DFT results

Crystal, Space group, Method, Shear modulus μ [GPa], Young's modulus [GPa]
orthorhombic GaIr2, Pmma, r2SCAN meta-GGA, 117, 308
trigonal RuGe8Te2, P-3m1, r2SCAN meta-GGA, 47, 117
orthorhombic YSmGe2, Pmn21, r2SCAN meta-GGA, 60, 146
orthorhombic Hf6Ge4Si4SbTe, Pmm2, r2SCAN meta-GGA, 78, 193
orthorhombic CuNiCe, Pnma, DFT (PBEsol), 27, 74
tetragonal Cr6FeMn5N12, P4/mmm, r2SCAN meta-GGA, 162, 396
tetragonal SnZnLi2Se4, I-4, r²SCAN+rVV10, 16, 43
NaBiO3, R3c, r2SCAN meta-GGA, 63, 159
monoclinic GdSb11As12Te36, Cm, r²SCAN+rVV10, 17, 40
La2RuRhGe2, P-4m2, r2SCAN meta-GGA, 40, 100
orthorhombic Al3MgAs3Te, Pmc21, r2SCAN meta-GGA, 31, 80
monoclinic NbZr16Hf3Zn19N40, Cm, r2SCAN meta-GGA, 84, 218